Zr6SiSb2 [P-62m], (10-10) surface, 19.5 Å film | r2SCAN+SOC (remark: doubtful: it includes the strain energy of another functional's geometry) | specific surface energy 1.53 J m-2
Ge3Te4(010) [C2/m, #12], 9.9 Å thick film | PET-OMat-S (machine-learned potential) (remark: doubtful: the cells may differ in a second way, such as a distortion that only some of them made, so their differences needn't come from the stated change) | specific surface energy 0.11 J m-2
La4InGa2 [R-3m], (10-11) surface, 13.4 Å film | DFT-HSE06 (remark: doubtful: it includes the strain energy of another functional's geometry) | specific surface energy 0.84 J m-2
Ca2Au2Zn(100) [P4/mbm, #127], 11.0 Å thick film | DFT-HSE06 (remark: doubtful: it includes the strain energy of another functional's geometry) | specific surface energy 0.70 J m-2